Computed values

monoclinic SnGe13 [Cm, #8] by DFT-LDA → calculated HOMO-LUMO energy gap ΔEHL 0.000 eV
Hf5TaRu6 [Immm], (001) surface, 6.8 Å film by HSE (remark: doubtful: it includes the strain energy of another functional's geometry) → surface energy 2.47 J/m²
orthorhombic Ca2MgSe3(1 0 0) surface [Immm, #71], 8.1 Å film by PBEsol+D3(BJ) → CBM depth below vacuum 3.23 eV
Al4Hf2ZrC6 [R3m] by HSE → D(E) averaged from about 0.4 eV below to about 0.4 eV above EF 0.090 states/eV per atom